DFT results

rhombohedral LiSbTe2 (R-3m)
functional: r2SCANh
formation enthalpy: -0.51 eV per atom

orthorhombic CrCoB (Pnma)
functional: DFT (PBEsol)
formation enthalpy: -0.40 eV per atom

tetragonal Ir2Au4Be3 (I4/mmm)
functional: r2SCAN meta-GGA
formation enthalpy: -0.34 eV per atom

orthorhombic Sr3Nb4O12 (Pnma)
functional: r2SCAN meta-GGA
formation enthalpy: -3.11 eV per atom

orthorhombic Rb2Ba4Sr2Ti7O20Cl2 (Fmm2)
functional: r2SCAN+rVV10
formation enthalpy: -3.30 eV per atom

tetragonal ZrTaSi2PS (P4/nmm)
functional: r2SCAN meta-GGA
formation enthalpy: -0.99 eV per atom

monoclinic ordered Cs0.5Na0.5Sr3Nb8O16 (Pm), spin-unpolarized
functional: r2SCAN meta-GGA
formation enthalpy: -2.80 eV per atom

beta-FeB (Pnma)
functional: r2SCAN meta-GGA
formation enthalpy: -0.25 eV per atom
experiment: formation enthalpy -17 kcal/mol (298 K)

Nd3SmPa4O16 (P-4m2)
functional: r2SCAN meta-GGA
formation enthalpy: -3.94 eV per atom

rhombohedral Rh5Pd3Sn2 (R-3m)
functional: r2SCAN meta-GGA
formation enthalpy: -0.26 eV per atom

ferroelectric LiTaO3 (R3c)
functional: r2SCAN meta-GGA
formation enthalpy: -2.95 eV per atom
experiment: formation enthalpy -1419.2 kJ/mol (hexagonal, 298 K)

trigonal ordered Sr0.25Ca0.75Se (P-3m1)
functional: r2SCAN+rVV10
formation enthalpy: -2.26 eV per atom

tetragonal Zr2FeH5 (P4/ncc)
functional: r2SCAN meta-GGA
formation enthalpy: -0.42 eV per atom

La5Zn3P3O5Br2 (P4/nmm)
functional: r2SCAN meta-GGA
formation enthalpy: -2.49 eV per atom

Hf4ZnC3Br (P21/m)
functional: r2SCAN meta-GGA
formation enthalpy: -0.95 eV per atom

Rb2SrTaO3N (Pc)
functional: r2SCAN+rVV10
formation enthalpy: -2.17 eV per atom